First-principles data

r²SCAN + spin-orbit coupling gives platinum(II) nitrate [P21/c, monoclinic] a spin-orbit-induced spin splitting in the valence band of 0.00 meV, a k-linear spin-splitting coefficient of the valence band of 0.00 eV Å, a spin splitting Δ_CB of 0.00 meV and a conduction-band spin-splitting coefficient α of 0.00 eV Å.
r²SCAN + spin-orbit coupling predicts that GaNb(PO4)2(SO4) [Cc] has a spin-orbit-induced spin splitting in the valence band of 0.00 meV and a spin splitting Δ_CB of 0.00 meV.